DFT results

According to r²SCAN+D3(BJ), monoclinic InSb₂Te₂Se₂ in P2/m, monoclinic (remark: doubtful: it includes the strain energy of another functional's geometry) has an energy of mixing from InSb2Te4 and InSb2Se4 in the R-3m structure of 13.77 meV/atom.
At the PET-MAD-S 1.6 (machine-learned potential) level, monoclinic In₂Sb₄TeSe₇ in Pm, monoclinic (remark: doubtful: it includes the strain energy of another functional's geometry) shows an energy of mixing from InSb2Te4 and InSb2Se4 in the R-3m structure of -7.485 meV/atom.